When one triplet O2 molecule in amorphous SiBCN containing 8 atomic percent hydrogen (modeled as Si28B24N54C8H10) is calculated with PBE0-D3(BJ) on r2SCAN+rVV10 geometries (remark: not checked against measurements; the glass is a bond-switching model; the search can miss sites where the gas takes an electron or reacts; for the intact gas, which may also react with the glass; may be too low, as a cell with no path isn't counted; in some cells counted from a lower form of the glass, or another electronic state may be lower, or the gas reacts beyond the saddle, or the gas is partly an ion, which semilocal DFT favours, or some of the gas's spin passes to the glass), the median diffusion barrier over 4 cells (highest point on the lowest-barrier path through the glass, relative to the lowest-energy site) is 1.47 eV. When one H2 molecule in amorphous Ga2O3 (at one cell's bottleneck, in a ring of 4 Ga and 4 O atoms, centred 1.98 Å from the nearest atom of the undisturbed glass, closest contact H to O 1.89 Å) is calculated with r2SCAN+rVV10 (remark: not checked against measurements; a learned potential made the glass; for the intact gas, which may also react with the glass; a lower site may be missing), the overall diffusion barrier along the optimal minimum-energy path (MEP) through the glass, referenced to the lowest-energy site is 1.22 eV. When one NH3 molecule in hydrogenated amorphous silicon, with 10% H (modelled as H12Si108) is calculated with r2SCAN+rVV10 (remark: not checked against measurements; a learned potential made the glass; for the intact gas, which may also react with the glass; in some cells the gas only turns or shifts at the saddle, or the barrier is only a lower bound for its path, or a lower path may be missing, or the top is approximate, as no saddle converged, or what the saddle joins is unconfirmed, or another electronic state may be lower, or counted from a lower form of the glass), the median diffusion barrier over 5 cells (highest point on the lowest-barrier path through the glass, relative to the lowest-energy site) is 3.86 eV and the E_top − E_site for diffusion, ZPE included (highest point of the easiest path through the glass above the lowest-energy site, 5-cell median) is 3.83 eV. We ran r2SCAN on r2SCAN+rVV10 geometries on one HCl molecule in hydrogenated amorphous silicon carbonitride (SiCN:H) with 21% H (modelled as Si46N32C26H28) (at one cell's bottleneck, in a ring of 11 Si, 5 C and 6 N atoms, centred 1.77 Å from the nearest atom of the undisturbed glass, closest contact H to H 1.42 Å) (remark: not checked against measurements; the glass is a bond-switching model; for the intact gas, which may also react with the glass; counted from a lower form of the glass) and found that its overall diffusion barrier along the optimal minimum-energy path (MEP) through the glass, referenced to the lowest-energy site is 1.48 eV. We ran rev-vdW-DF2 on r2SCAN+rVV10 geometries on one H2 molecule in InGaZnO4 glass (migration bottleneck in a single cell, within a ring of 2 Ga, 1 In, 2 Zn and 5 O, nearest atom of the unperturbed glass 1.55 Å from the center, H–O the shortest contact at 1.86 Å) (remark: not checked against measurements; a learned potential made the glass; bonds of the glass change; for the intact gas, which may also react with the glass; the energy may include a settling of the glass) and found that its overall diffusion barrier along the optimal minimum-energy path (MEP) through the glass, referenced to the lowest-energy site is 1.40 eV. When one NO molecule in methylated silica glass (SiCOH) with three Si atoms per methyl group (simulation cell Si30C10O55H30) is calculated with r2SCAN on r2SCAN+rVV10 geometries (remark: not checked against measurements; the glass is a bond-switching model; the search can miss sites where the gas takes an electron or reacts; in some cells the gas only turns or shifts at the saddle, or the top is approximate, as no saddle converged, or the barrier is only a lower bound for its path, or a lower site may be missing), the median diffusion barrier over 5 cells (highest point on the lowest-barrier path through the glass, relative to the lowest-energy site) is 0.59 eV. When one H2 molecule in Al2SiO5 glass is calculated with rev-vdW-DF2 on r2SCAN+rVV10 geometries (remark: not checked against measurements; a learned potential made the glass; in some cells counted from a lower form of the glass), the median diffusion barrier over 5 cells (highest point on the lowest-barrier path through the glass, relative to the lowest-energy site) is 1.25 eV. We ran rev-vdW-DF2 on r2SCAN+rVV10 geometries on one Ar atom in sp²-bonded a-BN (closest guest–host pair Ar···N at 2.53 Å, in one cell's bottleneck, bounded by a ring of 9 B plus 9 N and centred 2.13 Å from the nearest atom of the glass without the guest) (remark: not checked against measurements; the glass is a bond-switching model; bonds of the glass change; counted from a lower form of the glass) and found that its overall diffusion barrier along the optimal minimum-energy path (MEP) through the glass, referenced to the lowest-energy site is 1.69 eV. We ran r2SCAN+rVV10 on one NO molecule in hydrogenated amorphous silicon nitride (SiN:H) with 20% H (modelled as Si44N62H26) (at one cell's bottleneck, in a ring of 9 Si and 9 N atoms, centred 1.69 Å from the nearest atom of the undisturbed glass, closest contact O to H 1.93 Å) (remark: not checked against measurements; the glass is a bond-switching model; the search can miss sites where the gas takes an electron or reacts; for the intact gas, which may also react with the glass; a lower site may be missing) and found that its overall diffusion barrier along the optimal minimum-energy path (MEP) through the glass, referenced to the lowest-energy site is 0.96 eV. We ran r2SCAN on r2SCAN+rVV10 geometries on one triplet O2 molecule in a-C:H (36 at.% H, C96H54) (site: one cell's bottleneck, ring: 21 C, center to nearest atom of undisturbed glass: 1.44 Å, shortest contact: O–H 1.94 Å) (remark: not checked against measurements; the glass is a bond-switching model; the search can miss sites where the gas takes an electron or reacts; another electronic state may be lower) and found that its overall diffusion barrier along the optimal minimum-energy path (MEP) through the glass, referenced to the lowest-energy site is 1.34 eV. We ran r2SCAN on r2SCAN+rVV10 geometries on one NO molecule in Si32C16O48H32 supercell representing OSG (SiCOH) with one CH2 bridge per three oxygen bridges (passing through a ring of 8 Si, 2 C and 6 O at one cell's bottleneck, centered 1.35 Å from the nearest atom of the glass before gas insertion, closest approach O to H 2.33 Å) (remark: not checked against measurements; the glass is a bond-switching model; the search can miss sites where the gas takes an electron or reacts; a lower site may be missing) and found that its overall diffusion barrier along the optimal minimum-energy path (MEP) through the glass, referenced to the lowest-energy site is 0.68 eV. We ran rev-vdW-DF2 on r2SCAN+rVV10 geometries on one Ar atom in amorphous Si2N2O (remark: not checked against measurements; a learned potential made the glass; in some cells counted from a lower form of the glass) and found that its median diffusion barrier over 5 cells (highest point on the lowest-barrier path through the glass, relative to the lowest-energy site) is 4.06 eV. We ran r2SCAN+rVV10 on one Ar atom in AlN glass (remark: not checked against measurements; a learned potential made the glass; in some cells a lower path may be missing, or one of the path's saddles is unconfirmed, so the barrier may be too low, or counted from a lower form of the glass) and found that its median diffusion barrier over 5 cells (highest point on the lowest-barrier path through the glass, relative to the lowest-energy site) is 4.97 eV and its E_top − E_site for diffusion, ZPE included (highest point of the easiest path through the glass above the lowest-energy site, 5-cell median) is 4.97 eV.